Calculated properties

Crystal  Symmetry  System  Theory  Remark  Result
indium in iridium at −0.3 GPa and 175 °C  -  -  Ours   (LDA)  positive pressure is hydrostatic tension  solute–vacancy binding energy 0.288 eV; lattice relaxation volume of the solute 4.22 Å³; attempt frequency ν$_0$ 2.80 THz; log10 impurity diffusivity [cm^2/s] -47.06
Ge grown at 900 °C and doped with B to 10^20 cm⁻³  -  -  VASP (PBEsol)  -  log10 p (cm^-3) 20.00; log10 of the solubility limit in cm⁻³ 19.72; dopant chemical potential relative to saturation 0.113 eV
Ta9O21(AsO4)  I-4  (211) surface  r²SCAN  -  surface energy 1.41 J m⁻²
Si3O5(O2)  P1  -  r²SCAN  -  volume per atom 13.3 A^3/atom
cubic IrBe  #221  (110) surface  GGA-PBE  -  vacuum work function 5.15 eV
trigonal Li$_2$Ca$_4$O$_5$  #164  -  an optimally tuned hybrid  -  calculated bandgap 6.62 eV
W5Si3  I4/mcm  (112) surface  r²SCAN  -  surface energy 2.43 J m⁻²
EuSi2F  R-3m  -  r²SCAN  -  D$_{calc}$ 4.81 g cm⁻³; formation energy with respect to competing phases 96 meV per atom; atomisation energy per atom 4.75 eV atom⁻¹; density of states at the Fermi energy 0.12 per eV per atom